Q: What does r2SCAN give for orthorhombic TiCu3Au2 (space group Cmce)?
A: The mass density is 12.36 g/cm^3, the decomposition energy (negative if stable) is 38 meV/atom, the E_coh is 4.08 eV/atom and the total DOS at the Fermi energy is 0.22 per eV per atom.

Task: estimate the r2SCAN result for tetragonal FeCoAg2 (space group P4mm).
Answer: mass density 9.52 g/cm^3, decomposition energy (negative if stable) 168 meV/atom, E_coh 3.72 eV/atom and total DOS at the Fermi energy 0.44 per eV per atom

Q: What does r2SCAN give for Cr2CoNi2Be20Al5 (space group I-4m2)?
A: The mass density is 3.58 g/cm^3, the decomposition energy (negative if stable) is 4 meV/atom, the E_coh is 4.07 eV/atom and the total DOS at the Fermi energy is 0.19 per eV per atom.

Task: estimate the r²SCAN+rVV10 result for orthorhombic Ho2(SO4)3 (space group Pbcn).
Answer: mass density 3.86 g/cm^3 and decomposition energy (negative if stable) 17 meV/atom
When Ho2(SO4)3 (phase not stated) is measured, the density is 3.83 g/cm³ (296 K, sample not very pure, pycnometry).

Task: estimate the r²SCAN+rVV10 result for hexagonal FrAcPo2 (space group P63/mmc).
Answer: mass density 7.34 g/cm^3 and decomposition energy (negative if stable) -97 meV/atom

Q: What does r2SCAN give for monoclinic BaV3Rh5 (space group P21/m)?
A: The mass density is 7.94 g/cm^3, the decomposition energy (negative if stable) is 91 meV/atom, the E_coh is 5.12 eV/atom and the total DOS at the Fermi energy is 0.78 per eV per atom.

Task: estimate the r²SCAN+rVV10 result for hexagonal TlFeO3 (space group P63/mmc).
Answer: mass density 8.26 g/cm^3, decomposition energy (negative if stable) 29 meV/atom and E_coh 4.43 eV/atom

Q: What does r²SCAN+rVV10 give for orthorhombic BaCuCl4 (space group Cmc21)?
A: The mass density is 3.95 g/cm^3, the decomposition energy (negative if stable) is 35 meV/atom and the E_coh is 3.80 eV/atom.

Q: What does r²SCAN+U give for monoclinic BaCo2GeO6 (space group P21)?
A: The mass density is 4.25 g/cm^3 and the decomposition energy (negative if stable) is 151 meV/atom.

Task: estimate the r²SCAN+rVV10 result for orthorhombic Co2GeTe5 (space group Pnnm) (spin-paired calculation).
Answer: mass density 7.25 g/cm^3, E_coh 3.31 eV/atom and total DOS at the Fermi energy 0.654 per eV per atom

Task: estimate the r²SCAN+rVV10 result for monoclinic Ag4Se (space group P21/m).
Answer: mass density 9.27 g/cm^3, decomposition energy (negative if stable) 16 meV/atom, E_coh 3.13 eV/atom and total DOS at the Fermi energy 0.16 per eV per atom

Q: What does r²SCAN+rVV10 give for AuGaTiS4 (space group C2/m)?
A: The mass density is 4.90 g/cm^3, the decomposition energy (negative if stable) is 109 meV/atom and the E_coh is 4.28 eV/atom.